compound, system, functional, remark, "core-level F 1s binding-energy shift (relative to F bonded to C in gaseous Hhfac, a mean over 6 such atoms) [eV]"
"fluorinated monoclinic HfO2(-111), with 18.3 F per nm²", "F atom (bonded to C; one of 6 alike) of intact adsorbed hexafluoroacetylacetone (enol), coverage 0.76 per nm²", PBEsol ΔSCF on r2SCAN+rVV10 geometries, "not checked against measurements; the surface is metastable, as it has a lower form; a bond of the surface opens", -0.16